According to r2SCAN+D3(BJ), a neutral Pt monovacancy (v_Pt) (site 3 of 4) in trigonal Pt4VSSe9 in P3m1 (45 atoms per supercell) has a density of states N(E) averaged over approximately E_F ± 0.4 eV of 0.427 states/eV per atom, a DOS spin polarization near E_F of 32.65 %, a total spin moment m_s of the cell of 3.914 Bohr magnetons and a largest local magnetic moment (spin contribution) of 1.679 Bohr magnetons.

According to MS-PBEl, monoclinic Y6Sb5Se in C2/m has a density of states N(E) averaged over approximately E_F ± 0.4 eV of 0.215 states/eV per atom.

According to DFT (PBEsol), hexagonal Sn2SiGe in P6_3mc has a density of states N(E) averaged over approximately E_F ± 0.4 eV of 0.062 states/eV per atom and a SnGe–SnSi mixing energy (P63/mmc endmembers as reference) of 4.778 meV/atom.

At the DFT (PBEsol) level, a Si substitutional on Ga (Si_Ga) in a sheet of Ga2Mn2Se5 (25% Si doping) (remark: not the ground state) shows a density of states N(E) averaged over approximately E_F ± 0.4 eV of 0.377 states/eV per atom, a DOS spin polarization near E_F of -13.95 %, a total spin moment m_s of the cell of 17.82 Bohr magnetons and a largest local magnetic moment (spin contribution) of 4.071 Bohr magnetons.

At the r2SCAN meta-GGA level, rhombohedral RuNi2CaO6 in R3 (remark: doubtful) shows a density of states N(E) averaged over approximately E_F ± 0.4 eV of 0.251 states/eV per atom and a DOS spin polarization near E_F of 64.65 %.

According to r2SCAN+SOC, Au substituting for Ag in HfPd6Ag in P4/mmm (1 in 4) has a density of states N(E) averaged over approximately E_F ± 0.4 eV of 0.737 states/eV per atom.

According to r2SCAN+D3(BJ), a neutral S vacancy (site 1 of 3) in NbPtS3Se in Pm (24-atom cell) has a density of states N(E) averaged over approximately E_F ± 0.4 eV of 0.295 states/eV per atom.

According to MS-PBEl, orthorhombic Pt3FeY2Si4 in C222 has a density of states N(E) averaged over approximately E_F ± 0.4 eV of 0.382 states/eV per atom.

According to DFT-LDA, a Ge substitutional on Si (Ge_Si) in tetragonal Ni2MgSi2 in I4/mmm (substitution level 1/10) has a density of states N(E) averaged over approximately E_F ± 0.4 eV of 0.480 states/eV per atom.

According to r2SCAN meta-GGA, a neutral Te interstitial (Te_i) in monoclinic SnIn2CaTe4 in P2/m (32 atoms per supercell) has a density of states N(E) averaged over approximately E_F ± 0.4 eV of 0.360 states/eV per atom.

According to r2SCAN meta-GGA, Ir5Co3 in Cmmm has a density of states N(E) averaged over approximately E_F ± 0.4 eV of 1.097 states/eV per atom, a DOS spin polarization near E_F of -16.49 % and a largest local magnetic moment (spin contribution) of 1.994 Bohr magnetons.

At the r2SCAN+D3(BJ) level, Au substituting for Nb in Nb3Te4 in P63/m (16.7% Au) shows a density of states N(E) averaged over approximately E_F ± 0.4 eV of 0.443 states/eV per atom.

At the r2SCAN+rVV10 level, TaCo7 in Fm-3m shows a density of states N(E) averaged over approximately E_F ± 0.4 eV of 0.749 states/eV per atom, a DOS spin polarization near E_F of -73.10 % and a largest local magnetic moment (spin contribution) of 2.091 Bohr magnetons.

At the HISS level, a neutral Ag-on-Au antisite (site 2 of 2) in Au2Ag in Pnma (24-atom cell) shows a density of states N(E) averaged over approximately E_F ± 0.4 eV of 0.206 states/eV per atom.

At the DFT (PBEsol) level, a neutral F monovacancy (v_F) in tetragonal VOF in P4_12_12 (24 atoms per supercell) shows a density of states N(E) averaged over approximately E_F ± 0.4 eV of 0.654 states/eV per atom, a DOS spin polarization near E_F of 98.13 %, a total spin moment m_s of the cell of 17 Bohr magnetons and a largest local magnetic moment (spin contribution) of 1.680 Bohr magnetons.

According to r2SCAN+SOC, a neutral Nb-on-Al antisite (Nb_Al) (next to 2 Al, 4 Cu, 3 Nb and 3 Ta) in orthorhombic Al2Cu2NbTa in Amm2 (36 atoms per supercell) (remark: doubtful: the average over energy may be far from the value at the Fermi level itself, and can even change the other way) has a density of states N(E) averaged over approximately E_F ± 0.4 eV of 0.617 states/eV per atom.